Simulation summary

Crystal, Space group, Functional, Remark, Total energy with respect to the NiAs structure type [meV/atom]
SnTe, Pnma, HSE06, doubtful: it includes the strain energy of another functional's geometry, -51.10
wurtzite CdSe, P63mc, PBEsol, doubtful: it includes the strain energy of another functional's geometry, -122.8
HfPo, Fm-3m, HSE06, doubtful: it includes the strain energy of another functional's geometry, 510.8
ScP, P-6m2, PET-OMAD-S (machine-learned potential), -, 201.1